r²SCAN gives an In atom (bonded to 5 O; 2.20 Å from the defect) at an O vacancy (charge +2; the missing O was bonded to 2 In and 2 Zn; nearest metals Zn at 2.0 Å, In at 2.2 Å, In at 2.5 Å, Zn at 2.6 Å and Ga at 3.1 Å) in a-InGaZnO4 (remark: not checked against measurements; a learned potential made the glass; includes a lasting rearrangement of the glass; without the cell's charged background, about 0.2 eV higher per unit of positive charge; with the core hole its sign may differ) an initial-state indium 1s core-electron binding energy minus its mean value in the film without defects of 0.41 eV and an initial-state In 1s core-level binding energy shift relative to the same atom in the defect-free structure of 0.44 eV.